{"compound": "glassy InGaZnO4", "system": "O atom (bonded to 1 In and 2 Zn; to 1 In and 3 Zn without the defect; 2.12 Å from the defect) at an O vacancy (charge +2; the missing O was bonded to 2 In and 1 Zn; nearest metals In at 2.0 Å, In at 2.1 Å, Zn at 2.8 Å, Zn at 3.5 Å and Ga at 3.6 Å)", "method": "LAK on r2SCAN geometries", "remark": "such values missed their lab check; a learned potential made the glass; includes a lasting rearrangement of the glass", "electric quadrupole coupling constant C_Q of the O-17 nucleus [MHz]": 4.89}